Compound & Case & Theory & Remark & Lowest removal energy found among the sites, with any ligands supplied by the surface [eV] \\
\hline
diamond(111), with one H on each top C atom, after replacing 18.3 H per nm² by F & removal of one surface atom as CF2(g), in-plane supercell area: 0.88 nm2 & rev-vdW-DF2//r2SCAN+rVV10 & not checked against measurements; an upper bound & 7.43 \\
initially bare Ir(111), after adsorbing 3.9 O per nm² & removal of one surface atom as Ir(g), 0.76 nm² cell & rev-vdW-DF2//r2SCAN+rVV10 & not checked against measurements; an upper bound & 8.84 \\
NiSi(010) (Pnma, b < a and b < c) with 3.5 S atoms per nm² adsorbed on the clean surface & removal of one surface atom as Ni(g), in-plane supercell area: 1.13 nm2 & r2SCAN+rVV10 & not checked against measurements; a rebuilt layer, which a real surface needn't reach; an upper bound; the starting surface has a lower form & 6.15 \\
H-adsorbed Ru(10$\bar{1}$0) (θ = 13.1 H/nm², initially adsorbate-free surface) & removal of one surface atom as Ru(g), in-plane supercell area: 0.92 nm2 & RPBE//r2SCAN+rVV10 & not checked against measurements; an upper bound; r2SCAN+rVV10's magnetism here may be an artefact & 7.08 \\
SrTiO$_3$(001) (tetragonal, TiO$_2$-terminated), bare before adsorption of 5.0 HF per nm² & removal of one surface atom as H2O(g), in-plane supercell area: 1.21 nm2 & HSE06//r2SCAN+rVV10 & not checked against measurements; a rebuilt layer, which a real surface needn't reach; an upper bound & 1.13 \\
rearranged configuration of a-Ta$_2$O$_5$ with surface OH after HCl adsorption at 1.6 molecules/nm² & removal of one surface atom as H2O(g), in-plane supercell area: 1.27 nm2 & rev-vdW-DF2//r2SCAN+rVV10 & not checked against measurements; an upper bound; one patch of a glass that a learned potential made; the starting surface has a lower form & 0.75 \\
initially bare 4H-SiC(11-20), after adsorbing 7.5 F per nm² & removal of one surface atom as SiF4(g), 1.07 nm² cell & HSE06//r2SCAN+rVV10 & not checked against measurements; an upper bound & 3.10 \\
ZrN(100), initially unterminated, after 7.2 N/nm² were exchanged for 2 O each & removal of one surface atom as Zr(g), in-plane supercell area: 0.84 nm2 & rev-vdW-DF2//r2SCAN+rVV10 & not checked against measurements; a rebuilt layer, which a real surface needn't reach; an upper bound & 8.38 \\
CoSi$_2$(111) with an Si-Co-Si surface trilayer, originally bare, with an adsorbed Cl density of 16.4 atoms nm⁻² & removal of one surface atom as SiCl4(g), in-plane supercell area: 1.10 nm2 & r2SCAN+rVV10 & not checked against measurements; a rebuilt layer, which a real surface needn't reach; an upper bound; r2SCAN+rVV10's magnetism here may be an artefact & -1.62 \\
initially clean monoclinic WO$_3$(001) with 1.8 HF per nm² adsorbed & removal of one surface atom as WO2F2(g), in-plane supercell area: 1.08 nm2 & RPBE//r2SCAN+rVV10 & not checked against measurements; an upper bound & 1.66 \\
O adsorbed at 0.8 per nm² on Cl-terminated Ge(111) (one Cl on each top Ge) & removal of one surface atom as GeCl(g), in-plane supercell area: 1.25 nm2 & rev-vdW-DF2//r2SCAN+rVV10 & not checked against measurements; a rebuilt layer, which a real surface needn't reach; an upper bound & 2.71 \\
(010) surface of β-Ga$_2$O$_3$, hydroxylated with 5.8 terminal and 5.8 bridging OH groups per nm², following adsorption of 5.8 HF per nm² & removal of one surface atom as GaF3(g), in-plane supercell area: 1.37 nm2 & rev-vdW-DF2//r2SCAN+rVV10 & not checked against measurements; an upper bound; the starting surface has a lower form & 4.20 \\
O-covered (5.1 per nm²) rearranged C54-TiSi$_2$(001), starting from the bare surface & removal of one surface atom as SiO(g), in-plane supercell area: 1.57 nm2 & r2SCAN+rVV10 & not checked against measurements; a rebuilt layer, which a real surface needn't reach; an upper bound & 4.36 \\
I-covered InP(110) at a coverage of 2.7 I atoms/nm², starting from the clean surface & removal of one surface atom as InI(g), in-plane supercell area: 1.47 nm2 & r2SCAN+rVV10 & not checked against measurements; a rebuilt layer, which a real surface needn't reach; an upper bound & 2.72 \\
initially bare Si(111), with adatoms and rest atoms (2×2), after adsorbing 3.9 Cl per nm² & removal of one surface atom as SiCl(g), 1.53 nm² cell & HSE06//r2SCAN+rVV10 & not checked against measurements; an upper bound & 4.21 \\
reconstructed SiO$_2$ (α-cristobalite) (101) with NH$_2$, after adsorbing 3.7 HF per nm² & removal of one surface atom as H2O(g), in-plane supercell area: 1.63 nm2 & rev-vdW-DF2//r2SCAN+rVV10 & not checked against measurements; an upper bound; the surface is metastable, as it has a lower form & 1.48 \\
initially clean α-Al$_2$O$_3$(1$\bar{1}$02) surface after adsorption of 4.1 HF molecules per nm² & removal of one surface atom as AlF3(g), in-plane supercell area: 1.22 nm2 & r2SCAN+rVV10 & not checked against measurements; an upper bound & 6.65 \\
initially bare Si0.5Ge0.5(100), with buckled dimers (p(2×2)), after adsorbing 4.9 HF per nm² & removal of one surface atom as GeF4(g), 1.23 nm² cell & rev-vdW-DF2//r2SCAN+rVV10 & not checked against measurements; a rebuilt layer, which a real surface needn't reach; an upper bound; one random arrangement of the alloy & 6.77 \\
N-adsorbed Al(100) (θ = 6.3 N/nm², initially adsorbate-free surface) & removal of one surface atom as Al(g), in-plane supercell area: 1.27 nm2 & RPBE//r2SCAN+rVV10 & not checked against measurements; a rebuilt layer, which a real surface needn't reach; an upper bound & 3.52 \\
GaN(0001) surface precovered with 3/4 ML NH$_2$ and 1/4 ML NH$_3$ atop Ga, with 3.8 HCl per nm² then adsorbed & removal of one surface atom as NH3(g), in-plane supercell area: 1.05 nm2 & HSE06//r2SCAN+rVV10 & not checked against measurements; a rebuilt layer, which a real surface needn't reach; an upper bound; the polar slab has an unscreened field & 0.50 \\
O-adsorbed Ag(111) (θ = 3.5 O/nm², initially adsorbate-free surface) & removal of one surface atom as AgO(g), in-plane supercell area: 0.86 nm2 & RPBE//r2SCAN+rVV10 & not checked against measurements; an upper bound & 2.88 \\
initially bare Cu(111), after adsorbing 18.2 Br per nm² & removal of one surface atom as Cu(g), 0.66 nm² cell & RPBE//r2SCAN+rVV10 & not checked against measurements; a lower structure may exist; a rebuilt layer, which a real surface needn't reach; an upper bound; r2SCAN+rVV10's magnetism here may be an artefact & 2.82 \\
initially bare GaAs(110), after adsorbing 11.8 Br per nm² & removal of one surface atom as AsBr3(g), 1.35 nm² cell & HSE06//r2SCAN+rVV10 & not checked against measurements; a rebuilt layer, which a real surface needn't reach; an upper bound & 0.95 \\